First-principles data

- V6AlGe (Pm-3): DFT-r2SCAN unit cell dimension a 4.759 Å
- orthorhombic CuGeO₃, Cu-site Bi, substitution level 1/6: r2SCAN+rVV10 (remark: not the ground state) unit cell dimension a 7.726 Å, unit-cell edge length b 3.029 Å, cell length c 5.011 Å, mean dopant–neighbour distance over the 4 closest atoms 2.259 Å, per-atom volume change ΔV/V_0 0.643 %
- Sc3Ir2CoSn3 (P-62m): DFT-r2SCAN unit cell dimension a 7.573 Å, cell length c 3.264 Å
- Pt₂Si (#157), Pt-site Sb (11-fold site), substitution level 1/18: DFT-PBEsol unit cell dimension a 6.492 Å, cell length c 3.655 Å, mean dopant–neighbour distance over the 11 closest atoms 2.935 Å, per-atom volume change ΔV/V_0 2.671 %